| Compound | System | Theory | Remark | Segregation energy referenced to the solute's lowest-energy site in bulk Ir (negative values favor segregation) [eV] |
|---|---|---|---|---|
| S diffusion along the coincidence interface of Ir(111) with two sheets of graphene | matched at 13:16 surface cells, rotated by 13.9°, graphene strained by -0.5% and -0.5% | r2SCAN+rVV10 | the same calculation in r2SCAN missed its lab check; an idealized interface | -3.58 |
| O diffusion along the coincidence interface of Ir(111) with TiN(001) | matched at 16:11 surface cells, rotated by 4.3°, TiN strained by 3.6% and 0.3% | DFT-PBEsol | the same calculation in r2SCAN missed its lab check; an idealized interface | -2.69 |